Relaxed structures from a DFT study of Cu on In's site at the In core of the 90° Shockley partial in InP (F-43m)

They can include metastable forms and reference structures, such as a clean host or a free molecule. Learned potentials proposed many of the starting structures, and made any amorphous part.

The defect in the dipole's cell (CuIn287P288, charge -2), relaxed in r2SCAN:
576
Lattice="20.4103 -20.5032 0.021 22.9027 20.5032 -0.0398 0 0 16.707" pbc="T T T"
P 11.418 -10.652 0.023
P 21.134 -7.26 0.002
P 28.302 -7.27 0.001
In 23.541 -6.399 0
In 30.7 -6.437 0.024
In 8.966 -6.242 0.02
P 30.78 -3.868 0.011
P 37.693 -3.93 -0.002
P 23.692 -3.837 -0.005
P 9.084 -3.71 0.017
In 3.982 -2.984 0.006
In 18.891 -2.99 -0.003
In 1.118 0.423 0.002
In 8.284 0.377 0.029
P 36.877 2.941 -0.007
P 22.069 2.986 -0.011
In 17.363 3.887 -0.006
In 24.482 3.866 -0.013
P 17.439 6.436 0.004
P 24.6 6.421 -0.006
P 31.885 6.369 0.039
In 19.827 7.277 -0.005
In 27.02 7.276 0
In 34.308 7.275 -0.006
P 12.648 9.783 -0.013
P 19.841 9.831 0.003
P 27.059 9.834 -0.006
In 15.04 10.619 0.032
In 22.237 10.695 -0.01
In 29.48 10.715 0.008
P 22.184 13.252 -0.016
P 29.463 13.269 -0.014
In 17.391 14.024 -0.004
In 24.593 14.109 -0.022
In 19.641 17.495 -0.033
P 3.534 -0.444 0.063
In 31.867 3.793 0.113
P 15.005 13.171 0.088
In 14.511 0.562 0.184
In 33.181 -3.088 0.288
P 33.929 -0.616 0.902
In 11.984 0.502 1.394
P 36.002 -0.627 1.743
P 12.644 -3.647 1.752
In 12.67 -6.19 2.015
In 15.153 -2.966 2.046
P 30.05 -0.497 2.008
In 25.381 0.446 1.991
In 40.85 0.45 2.038
P 11.419 2.99 2.004
In 6.764 3.881 2.023
In 13.769 3.906 2.041
In 9.066 7.27 2.028
In 23.231 17.511 2.047
P 22.839 20.058 2.045
P 17.623 -17.504 2.088
In 20.039 -16.648 2.092
P 19.913 -14.093 2.091
P 27.082 -14.068 2.066
In 15.031 -13.249 2.097
In 22.322 -13.243 2.089
P 15.033 -10.675 2.09
P 22.285 -10.685 2.087
P 29.447 -10.686 2.077
In 31.857 -9.908 2.088
In 17.459 -9.811 2.094
In 24.684 -9.825 2.087
In 10.22 -9.721 2.112
P 31.844 -7.366 2.094
P 24.719 -7.268 2.085
P 10.242 -7.152 2.089
P 17.511 -7.249 2.097
In 19.933 -6.4 2.091
In 27.118 -6.425 2.085
P 27.226 -3.865 2.076
P 5.252 -3.803 2.099
P 20.09 -3.841 2.092
In 36.514 -3.14 2.1
In 22.51 -2.969 2.078
In 29.621 -3.039 2.095
In 7.722 -2.937 2.057
P 15.885 -0.476 2.103
P 22.943 -0.428 2.057
In 4.812 0.417 2.119
In 18.243 0.408 2.1
P 4.394 2.968 2.068
P 18.501 2.971 2.08
P 25.708 2.993 2.062
In 35.546 3.734 2.08
In 20.888 3.847 2.081
In 28.161 3.831 2.072
P 35.508 6.328 2.068
P 21.004 6.407 2.085
P 28.245 6.397 2.081
P 13.836 6.452 2.08
In 16.236 7.249 2.092
In 23.402 7.281 2.083
In 30.679 7.258 2.131
P 16.243 9.8 2.115
P 23.438 9.84 2.082
P 30.712 9.834 2.094
In 18.632 10.657 2.093
In 25.851 10.706 2.079
P 18.584 13.212 2.094
P 25.816 13.265 2.071
In 20.972 14.086 2.075
In 28.239 14.143 2.066
P 20.838 16.643 2.056
In 34.224 -6.544 2.223
P 7.25 -0.391 2.233
P 33.034 2.889 2.251
P 34.166 -4.004 2.408
In 32.351 0.423 2.651
P 12.313 -0.426 3.829
In 11.688 -2.923 3.999
In 28.828 0.431 4.04
In 37.084 0.432 3.993
P 13.853 -7.163 4.134
P 26.445 -0.439 4.13
P 39.561 -0.437 4.054
In 1.144 0.43 4.147
P 14.921 2.963 4.117
P 36.849 2.975 4.149
P 7.876 3.095 4.139
In 39.29 3.846 4.129
In 10.272 3.916 4.091
P 10.255 6.467 4.117
P 24.446 16.653 4.14
In 19.639 17.527 4.132
P 21.229 -17.521 4.179
In 23.635 -16.668 4.178
P 16.275 -14.099 4.179
P 23.507 -14.111 4.178
In 25.904 -13.259 4.17
In 18.698 -13.242 4.178
P 11.421 -10.666 4.19
P 18.675 -10.683 4.176
P 25.853 -10.703 4.174
In 28.25 -9.879 4.169
In 21.089 -9.829 4.175
In 13.833 -9.737 4.167
P 21.138 -7.271 4.173
P 28.248 -7.334 4.175
In 30.659 -6.598 4.188
In 16.299 -6.351 4.182
In 23.54 -6.404 4.171
In 9.046 -6.217 4.177
P 30.641 -4.072 4.167
P 37.702 -3.904 4.203
P 16.413 -3.791 4.169
P 23.683 -3.846 4.165
P 9.078 -3.623 4.185
In 3.96 -2.991 4.169
In 18.873 -2.968 4.17
In 26.086 -2.987 4.162
P 3.544 -0.447 4.166
P 19.352 -0.436 4.228
In 14.7 0.385 4.169
In 21.777 0.432 4.174
P 22.084 2.985 4.164
P 29.357 2.95 4.183
In 17.304 3.821 4.159
In 24.499 3.857 4.154
P 17.407 6.384 4.179
P 24.616 6.42 4.164
P 31.881 6.36 4.243
In 19.799 7.246 4.171
In 12.651 7.272 4.164
In 27.035 7.288 4.165
In 34.312 7.256 4.163
P 12.64 9.818 4.174
P 19.828 9.804 4.176
P 27.083 9.855 4.163
In 15.048 10.606 4.211
In 22.223 10.679 4.17
In 29.507 10.749 4.171
P 22.176 13.237 4.163
P 29.515 13.323 4.154
In 17.393 14.041 4.188
In 24.582 14.098 4.155
In 31.85 3.783 4.332
P 15.025 13.149 4.265
In 8.356 0.566 4.362
In 32.927 -3.126 4.488
P 32.255 -0.636 5.128
In 10.845 0.563 5.634
P 30.176 -0.632 5.95
P 36.12 -0.499 6.138
In 40.822 0.435 6.144
P 20.099 -3.845 6.249
In 29.582 -3.127 6.24
In 7.633 -2.931 6.243
In 25.353 0.46 6.246
P 11.426 3.023 6.167
In 13.814 3.84 6.218
In 20.883 3.835 6.248
In 28.127 3.861 6.245
P 13.832 6.404 6.237
In 9.067 7.262 6.218
P 25.806 13.246 6.243
In 20.974 14.095 6.248
In 28.227 14.111 6.236
P 20.836 16.655 6.224
In 23.23 17.523 6.224
P 22.85 20.074 6.191
P 17.6 -17.516 6.261
In 20.023 -16.662 6.265
P 19.902 -14.103 6.269
P 27.081 -14.074 6.273
In 22.314 -13.254 6.267
In 15.073 -13.209 6.268
P 22.276 -10.694 6.267
P 29.449 -10.689 6.26
P 15.05 -10.646 6.253
In 31.852 -9.888 6.288
In 17.477 -9.806 6.263
In 24.675 -9.833 6.259
In 10.223 -9.748 6.279
P 24.705 -7.277 6.263
P 31.844 -7.344 6.3
P 10.235 -7.169 6.275
P 17.528 -7.25 6.254
In 27.107 -6.454 6.266
In 19.948 -6.4 6.26
In 12.68 -6.284 6.256
P 27.19 -3.898 6.262
P 5.207 -3.841 6.261
P 12.736 -3.705 6.25
In 22.518 -2.978 6.256
In 36.506 -3.048 6.275
In 15.24 -2.921 6.291
P 6.996 -0.441 6.313
P 22.95 -0.438 6.26
In 4.631 0.414 6.293
In 18.104 0.422 6.303
P 4.382 2.976 6.256
P 18.481 2.972 6.254
P 25.689 3.005 6.253
In 6.762 3.874 6.254
In 35.639 3.854 6.279
P 20.999 6.399 6.258
P 28.234 6.419 6.262
P 35.557 6.412 6.254
In 16.225 7.235 6.269
In 23.401 7.268 6.251
In 30.666 7.279 6.306
P 16.24 9.789 6.297
P 23.435 9.828 6.255
P 30.704 9.849 6.269
In 18.632 10.644 6.265
In 25.848 10.688 6.251
P 18.593 13.198 6.266
In 34.235 -6.534 6.368
P 15.647 -0.378 6.405
P 33.219 2.944 6.432
P 34.19 -3.988 6.486
In 33.842 0.469 6.823
P 10.58 -0.437 8.024
In 29.126 0.438 8.193
In 37.36 0.408 8.171
In 25.897 -13.21 8.347
P 25.872 -10.658 8.349
In 28.277 -9.83 8.347
P 13.893 -7.221 8.329
In 16.332 -6.389 8.35
P 16.481 -3.837 8.344
P 23.691 -3.837 8.348
In 18.921 -2.989 8.349
In 26.096 -2.961 8.343
In 11.28 -2.908 8.26
P 19.358 -0.452 8.342
P 39.745 -0.452 8.278
P 26.641 -0.432 8.26
In 21.758 0.438 8.328
P 36.878 2.941 8.347
P 7.931 2.972 8.323
P 22.07 2.988 8.342
P 29.391 2.979 8.312
P 14.996 3.097 8.334
In 10.295 3.876 8.269
In 17.369 3.89 8.347
In 24.484 3.866 8.34
In 39.294 3.86 8.324
P 10.253 6.43 8.301
P 24.6 6.421 8.347
In 12.654 7.235 8.325
In 19.829 7.278 8.348
In 34.309 7.267 8.347
P 12.647 9.782 8.339
P 27.056 9.832 8.348
In 22.238 10.695 8.344
P 22.185 13.253 8.338
P 29.445 13.255 8.339
In 17.391 14.024 8.349
In 24.594 14.108 8.332
P 24.459 16.665 8.315
In 19.642 17.495 8.321
P 21.219 -17.523 8.357
In 23.622 -16.666 8.362
P 16.279 -14.086 8.361
P 23.511 -14.103 8.356
In 18.702 -13.234 8.36
P 11.418 -10.658 8.377
P 18.674 -10.674 8.357
In 13.845 -9.785 8.353
In 21.088 -9.822 8.355
P 21.136 -7.261 8.355
P 28.302 -7.271 8.355
In 8.964 -6.356 8.371
In 23.543 -6.399 8.353
In 30.7 -6.438 8.377
P 30.779 -3.869 8.364
P 37.694 -3.929 8.351
P 8.853 -3.805 8.368
In 3.977 -2.98 8.361
P 3.535 -0.442 8.419
In 1.115 0.424 8.355
In 8.188 0.389 8.389
P 17.44 6.438 8.357
P 31.884 6.367 8.393
In 27.02 7.273 8.353
P 19.842 9.832 8.357
In 15.04 10.619 8.385
In 29.478 10.697 8.361
P 15.005 13.171 8.441
In 14.533 0.579 8.545
In 31.867 3.79 8.467
In 33.181 -3.088 8.641
P 33.929 -0.616 9.255
In 12.048 0.576 9.836
P 36.002 -0.627 10.096
P 12.748 -3.705 10.303
In 25.383 0.446 10.345
P 17.624 -17.504 10.442
In 20.039 -16.648 10.448
P 19.913 -14.094 10.446
P 27.083 -14.069 10.42
In 22.322 -13.243 10.444
P 22.285 -10.685 10.441
P 29.448 -10.691 10.431
In 31.857 -9.91 10.442
In 17.461 -9.816 10.448
In 24.684 -9.825 10.442
P 31.844 -7.367 10.447
P 24.719 -7.267 10.44
In 19.938 -6.401 10.446
In 27.118 -6.425 10.439
In 12.681 -6.28 10.393
P 27.225 -3.865 10.43
In 22.514 -2.969 10.434
In 29.62 -3.04 10.449
In 15.272 -2.936 10.42
P 30.05 -0.497 10.361
P 22.945 -0.427 10.411
In 40.85 0.45 10.392
P 4.394 2.97 10.425
P 11.425 3.031 10.363
P 18.503 2.978 10.436
P 25.708 2.993 10.416
In 35.546 3.733 10.434
In 20.892 3.85 10.437
In 28.161 3.83 10.427
In 6.765 3.881 10.392
In 13.786 3.928 10.404
P 35.508 6.327 10.424
P 21.005 6.409 10.439
P 28.245 6.397 10.436
P 13.839 6.467 10.435
In 9.068 7.265 10.386
In 16.242 7.254 10.447
In 23.404 7.281 10.438
P 23.438 9.841 10.435
In 18.634 10.659 10.447
In 25.851 10.705 10.436
P 18.585 13.214 10.447
P 25.816 13.264 10.425
In 20.973 14.087 10.429
In 28.239 14.135 10.436
P 20.84 16.644 10.41
In 23.234 17.512 10.406
P 22.841 20.058 10.4
In 15.031 -13.251 10.452
P 15.033 -10.676 10.452
In 10.221 -9.743 10.473
P 17.515 -7.252 10.455
P 10.235 -7.164 10.463
P 5.23 -3.811 10.463
P 20.093 -3.841 10.454
In 36.514 -3.14 10.454
In 7.668 -2.921 10.517
P 15.896 -0.443 10.472
In 4.796 0.419 10.488
In 18.265 0.416 10.461
In 30.679 7.253 10.486
P 16.245 9.804 10.469
P 30.709 9.831 10.452
In 34.224 -6.545 10.576
P 7.246 -0.38 10.612
P 33.034 2.889 10.605
P 34.166 -4.004 10.761
In 32.351 0.422 11.005
P 12.302 -0.421 12.225
In 37.085 0.432 12.347
P 39.562 -0.436 12.408
In 28.828 0.431 12.394
P 21.23 -17.52 12.534
In 23.636 -16.668 12.539
P 16.275 -14.099 12.534
P 23.507 -14.11 12.532
In 25.905 -13.259 12.526
In 18.698 -13.242 12.532
P 18.675 -10.683 12.532
P 25.853 -10.704 12.527
In 28.25 -9.88 12.523
In 21.089 -9.829 12.53
In 13.832 -9.734 12.531
P 21.138 -7.27 12.529
P 28.248 -7.335 12.528
P 13.85 -7.159 12.526
In 30.659 -6.598 12.542
In 16.298 -6.35 12.536
In 23.54 -6.403 12.525
P 30.641 -4.072 12.521
P 23.683 -3.846 12.521
In 18.874 -2.969 12.537
In 26.086 -2.986 12.516
In 11.697 -2.914 12.533
P 3.544 -0.447 12.534
P 26.445 -0.439 12.484
In 1.145 0.43 12.505
In 21.782 0.432 12.53
P 14.921 2.963 12.476
P 22.085 2.986 12.519
P 29.357 2.95 12.537
P 36.849 2.975 12.503
P 7.878 3.081 12.497
In 17.303 3.82 12.519
In 39.29 3.846 12.484
In 10.27 3.906 12.473
In 24.5 3.858 12.509
P 17.407 6.384 12.534
P 24.617 6.421 12.518
P 10.256 6.46 12.475
In 19.8 7.246 12.526
In 12.649 7.273 12.524
In 27.036 7.289 12.521
In 34.312 7.258 12.519
P 12.639 9.819 12.528
P 19.828 9.804 12.53
P 27.083 9.855 12.519
In 22.224 10.679 12.524
In 29.508 10.75 12.533
P 22.177 13.237 12.516
P 29.516 13.324 12.518
In 17.393 14.042 12.542
In 24.583 14.099 12.513
P 24.449 16.654 12.497
In 19.639 17.527 12.486
P 11.421 -10.664 12.555
In 9.046 -6.214 12.568
P 37.702 -3.904 12.556
P 16.414 -3.792 12.562
P 9.081 -3.62 12.569
In 3.964 -2.99 12.554
P 19.358 -0.437 12.588
In 14.696 0.382 12.557
P 31.881 6.36 12.599
In 15.047 10.606 12.565
P 15.025 13.149 12.618
In 31.85 3.784 12.687
In 32.927 -3.127 12.842
In 8.4 0.554 12.752
P 32.255 -0.636 13.481
In 10.863 0.52 14.112
P 30.176 -0.632 14.303
P 36.12 -0.499 14.492
In 40.822 0.434 14.499
P 11.428 3.013 14.537
P 22.848 20.074 14.546
P 17.6 -17.516 14.614
In 20.023 -16.661 14.62
P 19.902 -14.103 14.623
P 27.083 -14.076 14.626
In 22.314 -13.253 14.621
In 15.072 -13.205 14.622
P 22.276 -10.693 14.621
P 29.449 -10.688 14.614
P 15.049 -10.644 14.612
In 31.852 -9.887 14.643
In 17.475 -9.801 14.617
In 24.675 -9.833 14.613
In 10.223 -9.72 14.641
P 24.705 -7.277 14.617
P 10.241 -7.15 14.65
P 17.524 -7.246 14.611
In 27.106 -6.453 14.619
In 19.943 -6.4 14.615
In 12.665 -6.179 14.634
P 27.19 -3.897 14.615
P 5.236 -3.831 14.626
P 20.096 -3.845 14.612
In 29.582 -3.126 14.593
In 22.515 -2.978 14.612
In 36.506 -3.048 14.629
P 22.951 -0.439 14.616
In 25.353 0.461 14.601
P 4.386 2.975 14.611
P 18.48 2.966 14.61
P 25.69 3.005 14.608
In 13.811 3.839 14.581
In 20.879 3.834 14.603
In 6.768 3.87 14.614
In 28.128 3.862 14.599
In 35.638 3.856 14.633
P 13.834 6.404 14.593
P 20.999 6.398 14.612
P 28.236 6.421 14.617
P 35.557 6.413 14.609
In 16.225 7.236 14.624
In 9.068 7.262 14.574
In 23.4 7.268 14.605
P 23.435 9.828 14.609
P 30.708 9.854 14.627
In 18.633 10.645 14.619
In 25.848 10.691 14.608
P 18.593 13.198 14.619
P 25.808 13.248 14.597
In 20.974 14.095 14.601
In 28.229 14.122 14.606
P 20.835 16.655 14.577
In 23.229 17.523 14.58
P 31.844 -7.343 14.654
In 34.235 -6.534 14.722
In 7.693 -2.937 14.704
In 15.131 -2.947 14.666
P 7.01 -0.445 14.683
In 4.657 0.412 14.655
In 18.094 0.415 14.66
In 30.666 7.286 14.662
P 16.241 9.79 14.651
P 34.19 -3.988 14.84
P 12.628 -3.626 14.807
P 15.652 -0.404 14.768
P 33.219 2.945 14.786
In 33.842 0.47 15.176
P 10.569 -0.668 16.377
In 29.126 0.439 16.547
In 37.359 0.409 16.524
Cu 11.286 -2.938 16.619
P 39.743 -0.452 16.632
P 26.642 -0.432 16.614
In 10.295 3.879 16.634
P 21.219 -17.523 16.71
In 23.623 -16.666 16.713
P 16.279 -14.085 16.714
P 23.511 -14.103 16.71
In 18.701 -13.232 16.713
In 25.898 -13.211 16.698
P 18.673 -10.672 16.711
P 25.872 -10.657 16.702
In 13.839 -9.761 16.705
In 21.087 -9.821 16.709
In 28.276 -9.828 16.699
P 13.881 -7.205 16.68
In 16.314 -6.376 16.702
P 16.457 -3.829 16.699
In 26.096 -2.961 16.697
P 19.355 -0.456 16.697
In 21.752 0.436 16.683
P 7.938 2.965 16.676
P 29.392 2.98 16.665
P 14.996 3.084 16.687
In 39.294 3.861 16.677
P 10.255 6.434 16.656
In 12.655 7.236 16.681
P 24.46 16.665 16.668
